Calculated properties

BaSrS2 (R-3m) by r2SCAN+rVV10 => net moment 0.00 μB/atom
Tl7RuP8O16F16 (C2/m) by r2SCAN+rVV10 (remark: the magnetic order is undecided) => net moment 0.06 μB/atom
CoNi2 (R-3m) by r²SCAN => net moment 1.11 μB/atom
GaAsO4 (C2/m) by HSE => net moment 0.00 μB/atom
Cd2SbN3 (Cmc21) by r2SCAN+rVV10 => net moment 0.00 μB/atom
TiWC2 (R3m) by r²SCAN => net moment 0.00 μB/atom
Hf2TaNbC4 (Imma) by r²SCAN => net moment 0.00 μB/atom
CaMn3O4 (Pm-3m) by r2SCAN+U => net moment 0.00 μB/atom